{"compound": "dicobalt nitride (Co2N)", "space_group": "P42/mnm", "method": "PBEsol+SOC", "density of states within about 0.2 eV of the Fermi energy [states/eV per atom]": 0.900}
{"compound": "TiNiCu4Al2", "space_group": "Pmmm", "system": "+2% biaxial strain in the (010) plane, other dimensions held", "method": "DFT (PBEsol)", "density of states within about 0.2 eV of the Fermi energy [states/eV per atom]": 0.611, "E_strain [meV atom⁻¹]": 9.904, "average in-plane stress (tensile positive) [GPa]": 6.005}
{"compound": "RuCo2NiAl4", "space_group": "P4/mmm", "system": "+2.4% biaxial strain in the (100) plane, other dimensions held", "method": "r2SCAN meta-GGA", "density of states within about 0.2 eV of the Fermi energy [states/eV per atom]": 0.308, "spin polarization ratio near the Fermi energy [%]": 12.80, "highest spin moment of any atom [Bohr magnetons]": 0.743}
{"compound": "Hf3Mn4Al", "space_group": "R-3m", "method": "DFT (PBEsol)", "density of states within about 0.2 eV of the Fermi energy [states/eV per atom]": 0.968, "spin polarization ratio near the Fermi energy [%]": -73.81, "polycrystalline shear modulus in the Voigt-Reuss-Hill approximation [GPa]": 71.58, "isotropic Young's modulus in the Voigt–Reuss–Hill (VRH) scheme [GPa]": 187.5, "elastic stiffness c11 [GPa]": 256.7, "elastic stiffness c12 [GPa]": 117.0}
{"compound": "Nb5Pb", "space_group": "Cmmm", "system": "+1% biaxial strain in the (010) plane", "method": "r2SCAN meta-GGA", "density of states within about 0.2 eV of the Fermi energy [states/eV per atom]": 0.796, "E_strain [meV atom⁻¹]": 2.855, "average in-plane stress (tensile positive) [GPa]": 2.239}
{"compound": "Cr3Co", "space_group": "Pm-3n", "system": "+1.6% uniaxial strain along [001], other dimensions held", "method": "HSEsol", "density of states within about 0.2 eV of the Fermi energy [states/eV per atom]": 0.399, "spin polarization ratio near the Fermi energy [%]": 43.99, "highest spin moment of any atom [Bohr magnetons]": 1.927}
{"compound": "Fe3Pd2Ni", "space_group": "C2/m", "system": "at 9 GPa", "method": "HSE06 hybrid DFT", "density of states within about 0.2 eV of the Fermi energy [states/eV per atom]": 0.435, "spin polarization ratio near the Fermi energy [%]": -45.47, "highest spin moment of any atom [Bohr magnetons]": 3.316}
{"compound": "MoMnFeZn", "space_group": "F-43m", "method": "r2SCAN+SOC", "remark": "doubtful", "density of states within about 0.2 eV of the Fermi energy [states/eV per atom]": 0.464, "highest spin moment of any atom [Bohr magnetons]": 3.158, "largest orbital moment magnitude on any atom [Bohr magnetons]": 0.051}
{"compound": "Ba2PtCoSb2", "space_group": "P-6m2", "method": "optB86b-vdW+SOC", "density of states within about 0.2 eV of the Fermi energy [states/eV per atom]": 1.087, "highest spin moment of any atom [Bohr magnetons]": 1.297, "largest orbital moment magnitude on any atom [Bohr magnetons]": 0.219}
{"compound": "HfZr3N4", "space_group": "C2/m", "system": "-0.75% uniaxial strain along [100]", "method": "DFT-LDA", "density of states within about 0.2 eV of the Fermi energy [states/eV per atom]": 0.315}
{"compound": "Pt3Ni4Cu", "space_group": "I4/mmm", "system": "at 15 GPa", "method": "r2SCAN meta-GGA", "density of states within about 0.2 eV of the Fermi energy [states/eV per atom]": 1.085, "spin polarization ratio near the Fermi energy [%]": -69.26, "highest spin moment of any atom [Bohr magnetons]": 0.803}
{"compound": "Hf3VCo4", "space_group": "P4/mmm", "system": "+1% biaxial strain in the (001) plane", "method": "r2SCAN meta-GGA", "density of states within about 0.2 eV of the Fermi energy [states/eV per atom]": 0.411, "spin polarization ratio near the Fermi energy [%]": 66.92, "highest spin moment of any atom [Bohr magnetons]": 1.450, "E_strain [meV atom⁻¹]": 2.628, "average in-plane stress (tensile positive) [GPa]": 2.786}
{"compound": "ScNb4Fe5", "space_group": "P4/mmm", "method": "TPSS", "density of states within about 0.2 eV of the Fermi energy [states/eV per atom]": 0.762, "spin polarization ratio near the Fermi energy [%]": 63.27, "highest spin moment of any atom [Bohr magnetons]": 1.425}
{"compound": "Pd5Zn", "space_group": "P4/mmm", "method": "vdW-DF3-opt1", "density of states within about 0.2 eV of the Fermi energy [states/eV per atom]": 1.439}
{"compound": "Sc4FeCo3", "space_group": "P4/mmm", "method": "r2SCAN meta-GGA", "remark": "doubtful", "density of states within about 0.2 eV of the Fermi energy [states/eV per atom]": 0.627}
{"compound": "NbSnS2Se2", "space_group": "C2/m", "system": "+4.5% shear strain between [010] and [001]", "method": "rVV10", "density of states within about 0.2 eV of the Fermi energy [states/eV per atom]": 0.415, "E_strain [meV atom⁻¹]": 5.285, "shearing stress [GPa]": 1.574}